First-principles data

Crystal  Space group  System  Theory  Remark  Result
WMo3Se4Te4  P-6m2  +1% biaxial strain in the (0001) plane  rev-vdW-DF2  -  lattice constant a 3.453 Å; unit cell dimension c 26.95 Å; ρ_calc 7.747 g cm⁻³; ⟨dNN⟩ 2.633 Å; smallest first-neighbour distance of selenium 2.564 Å; longest Se bond length in the first coordination shell 2.573 Å
fcc Cu  -  uniaxially strained by +1.6% along [110], zero transverse strain  DFT (r2SCAN)  -  electronic DOS in a window of about ±0.2 eV centered on the Fermi energy 0.285 states/eV per atom; ⟨vF⟩ 11.48 10⁵ m/s; strain energy 1.266 meV per atom; axial stress under uniaxial loading (tensile positive) 3.663 GPa
tetragonal spinel ZnMn₂O₄  -  -  DFT (LDA)  not the ground state  maximum spin magnetic moment on a single atom 3.353 μ_B
rock-salt GeC  Fm-3m  -  GFN1-xTB (tight binding)  -  incompressibility 164 GPa